r²SCAN predicts that ErPdTl (P-62m) has a phonon cutoff frequency of 159 cm^-1, an average phonon frequency ⟨ω⟩ of 92 cm^-1, a Debye temperature θ_D from the average phonon frequency of 177 K, a maximum phonon gap of 0 cm^-1, a zero-point energy correction of 17.2 meV/atom and a specific heat at constant volume at 298 K of 0.154 kJ/(kg K).
r²SCAN gives SrVTeO6 (P312) a phonon cutoff frequency of 724 cm^-1, a maximum ω_LO(Γ) of 718 cm^-1, an average phonon frequency ⟨ω⟩ of 372 cm^-1, a Debye temperature θ_D from the average phonon frequency of 713 K, a maximum phonon gap of 21 cm^-1 and a zero-point energy correction of 69.1 meV/atom.